Calculated properties

Compound	System	Theory	Remark	Reaction energy from separated reactants to separated products [eV]
Si dangling bond back-bonded to two Si and one O near the Al<sub>2</sub>O<sub>3</sub>/Si(001) interface	0.6 Å into the Si from interface 1, the upper (001) face of Si against Al2O3, total charge 0, reaction: Si• + HF → Si-F + H	HISS	one path at one site in one model; not checked against measurements	0.06
Ge dangling bond back-bonded to two Ge and one O near the HfO<sub>2</sub>/Ge(001) interface	0.4 Å into the Ge from interface 2, the lower (001) face of Ge against HfO2, total charge 0, reaction: Ge• + HF → Ge-F + H	HISS	one path at one site in one model; may include a change elsewhere in the stack; not checked against measurements	1.47
three-coordinated Si dangling-bond site (all three neighbours Si) near the interface of HfO<sub>2</sub>/SiO<sub>2</sub> on a Si(001) substrate	0.6 Å into the Si from interface 4, the lower (001) face of Si against SiO2, total charge 0, reaction: Si• + H2 → Si-H + H	DFT (r2SCAN)	one path at one site in one model; an end point may not be fully relaxed; the same calculation in HSE06 missed its lab check	1.35
Si dangling bond (three Si back-bonds) near the interface of SiO<sub>2</sub> on Si<sub>0.75</sub>Ge<sub>0.25</sub>(001) coherently strained to Si	0.8 Å into the Si0.75Ge0.25 from interface 2, total charge 0, reaction: Si• + HF → Si-F + H	hybrid DFT (HSE06)	one path at one site in one model; not checked against measurements	0.45
Ga dangling bond with two As and one O back-bond near the Al<sub>2</sub>O<sub>3</sub>/cation-terminated In<sub>0.5</sub>Ga<sub>0.5</sub>As(001) interface	0.5 Å into the In0.5Ga0.5As from interface 2, the lower cation-terminated (001) face of In0.5Ga0.5As against Al2O3, total charge 0, reaction: Ga• + HCl → Ga-Cl + H	LC-ωPBE	one path at one site in one model; the dangling bond's spin starts on another atom; not checked against measurements	0.26
Si•(O₂Si) dangling bond near the Si(110)/SiO<sub>2</sub> boundary	1.4 Å into the amorphous SiO2 from interface 1, total charge 0, reaction: Si• + HF → Si-F + H	LC-ωPBE	one path at one site in one model; not checked against measurements	-0.74
two-Si-backed N dangling-bond trap near Si<sub>3</sub>N<sub>4</sub> on polar-face Al<sub>0.25</sub>Ga<sub>0.75</sub>N	3.3 Å into the amorphous Si3N4 from interface 2, the N face, (000-1), of Al0.25Ga0.75N against Si3N4, total charge 0, reaction: N• + H2 → N-H + H	DFT (r2SCAN)	one path at one site in one model; not checked against measurements	0.41
near-interface Ga dangling bond backed by three As, HfO<sub>2</sub> on GaAs(110)	1.0 Å into the GaAs from interface 2, the lower (110) face of GaAs against HfO2, total charge 0, reaction: Ga• + H2 → Ga-H + H	hybrid DFT (HSE06)	one path at one site in one model; not checked against measurements	1.49
Si dangling bond back-bonded to two Si and one O near the HfO<sub>2</sub>/Si(001) interface	0.6 Å into the Si from interface 2, the lower (001) face of Si against HfO2, total charge 0, reaction: Si• + HCl → Si-Cl + H	LC-ωPBE	one path at one site in one model; not checked against measurements	0.30
Ge dangling bond back-bonded to two Ge and one O near the GeO<sub>2</sub>/Ge(001) interface	0.9 Å into the Ge from interface 1, total charge 0, reaction: Ge-H + HCl → Ge-Cl + H2	r2SCAN+rVV10	one path at one site in one model; not checked against measurements	-0.14
an N dangling bond (backed by two Si) near the interface of Si3N4 on the polar faces of GaN	3.3 Å into the amorphous Si3N4 from interface 2, the N face, (000-1), of GaN against Si3N4, total charge 0, reaction: N• + H2 → N-H + H	DFT (r2SCAN)	one path at one site in one model; not checked against measurements	0.41